Simulation summary

W4TeSe7, 2D sheet by PET-OMAD-S+D3(BJ) (machine-learned potential) (remark: doubtful: the cell and its end members may not have kept one structure) -> mixing energy relative to isostructural WTe2 and WSe2 sheets 2.785 meV atom⁻¹